Computed values

- Gd2ScAlO6 (P4/mmm, tetragonal): PBE (remark: doubtful) reciprocal of the direction-averaged inverse hole effective mass 0.829 m_e
- rutile (TiO2), shear strain of +5.4% between the [110] and [001] directions: GFN1-xTB (tight binding) electron effective mass m* 1.13 m_e; vs expt.: unstrained TiO2 (anatase, I41/amd): electron mass = 1 m_e (approximate)